Calculated properties

formula & symmetry & functional & result \\
\hline
MgPt5P & P4/mmm & DFT (PBEsol) & volume per atom 15.0 Å3/atom \\
tantalum tetratelluride & P4/mcc & DFT (PBEsol) & elastic tensor component C44 11.02 GPa; VRH Poisson's ratio 0.273; isotropic aggregate VP 2.893 km/s; transverse wave speed cT in a polycrystalline solid 1.617 km/s; ΘD (elastic) 174.8 K \\